Calculated properties

1. Co2Mg2Si in P4/mbm, No. 127: DFT (LDA) electronic DOS in a window of about ±0.4 eV centered on the Fermi energy 0.596 states/eV per atom
2. AsLa2Te(10-10) surface in R-3m, No. 166, thickness t = 11.4 Å: optB88-vdW calculated band-gap energy 0.0 eV
3. As3Fe2Ti2Zr2 in Amm2, No. 38: DFT (LDA) (remark: doubtful: it includes the strain energy of another functional's geometry) mixing enthalpy with respect to Amm2 Ti4Fe2As3 and Amm2 Zr4Fe2As3 -88.47 meV per atom
4. Al8LaMg3 in P3, No. 143: OFR2 electronic DOS in a window of about ±0.4 eV centered on the Fermi energy 0.424 states/eV per atom
5. BeCdSi2As4 in I-4: DFT-r2SCAN lattice parameter a 5.599 Å, c lattice constant 10.91 Å
6. In3Cu2Co2Sb3 in P3m1, (11-20) surface, 8.3 Å film: DFT-PBEsol surface energy γ 1.0 J/m^2
7. LiMgFeO3 in C2, neutral Li vacancy, 36-atom cell, from the pure elements: DFT-HSE06 (remark: doubtful: it includes the strain energy of another functional's geometry) defect formation energy 4.9 eV
8. SnTe5(100) surface in P2/m, No. 10, thickness t = 11.0 Å: DFT-r2SCAN mean NN distance 2.967 Å, film thickness measured between the outermost atomic centers 9.042 Å, closest atom–atom distance 2.864 Å
9. Sr6GeN2 in C2/m, (010) surface, 10.5 Å film: HSE12s electronic DOS in a window of about ±0.2 eV centered on the Fermi energy 0.463 states/eV per atom
10. STe3Zn4(100) surface in I-42m, No. 121, thickness t = 11.8 Å: DFT-HSE06 calculated lowest direct band-gap energy E_dir 1.697 eV
11. Hf2InRh2 in P4/mbm, No. 127: HSEsol (remark: doubtful) electronic DOS in a window of about ±0.2 eV centered on the Fermi energy 0.489 states/eV per atom
12. Al4As3P in I-42m, No. 121, Ge at the P position (Ge_{P}), 1 out of 5: DFT-HSE06 (remark: doubtful: the moment doesn't fit the electron count, so bands are partly filled on this k-mesh) calculated widest DOS gap near the Fermi level EF 1.651 eV, calculated energy gap between occupied and unoccupied states 0.000 eV, total spin magnetic moment of the cell 0.751 Bohr magnetons, maximum site-projected spin moment 0.116 Bohr magnetons
13. Br6K2S in Fm-3m, No. 225: PBEsol+D3(BJ) (remark: doubtful) reciprocal of the direction-averaged inverse hole effective mass 0.819 m_0
14. Al3MnSi2Zr3 in P-62m, No. 189, neutral Mn-on-Si antisite (Mn_{Si}), 27-atom supercell, referenced to the pure elements: r2SCAN+rVV10 defect formation energy 2.3 eV
15. B4FeHf in Cmmm, No. 65, neutral B monovacancy (V_{B}) (site 3 of 3), 24-atom supercell, referenced to the pure elements: DFT-HSE06 (remark: doubtful: it includes the strain energy of another functional's geometry) defect formation energy 2.3 eV
16. Ba2Br3I3Pb in P-62m, No. 189: PET-OMat-S+D3(BJ) (machine-learned potential) compression modulus 31 GPa